Computed values

Calculations on KHo2CuSe4 (Cmcm) (at 600 K) with r²SCAN+rVV10 yield a cubic forces at classical thermal displacements percent of harmonic of 30, a four phonon percent of heat carrying phonons scattering of 21 and a tunnelling percent of conductivity of 17.
With r²SCAN, we obtain for magnesium orthostannate (Pbam) (at 600 K) a cubic forces at classical thermal displacements percent of harmonic of 21, a four phonon percent of heat carrying phonons scattering of 12 and a tunnelling percent of conductivity of 14.